First-principles data

monoclinic Mg2TaN3 in C2/c, No. 15
functional: HISS+SOC
calculated smallest direct gap: 3.981 eV

orthorhombic ZnAs, at 8 GPa
functional: HSE06
remark: doubtful
calculated smallest direct gap: 1.725 eV

In2PAs in P3m1, on the lattice of In2PSb
functional: HSE12
calculated smallest direct gap: 0.384 eV

Sr3BN3 in P4/mmm, on the lattice of Ca3BN3
functional: HSE06
calculated smallest direct gap: 1.394 eV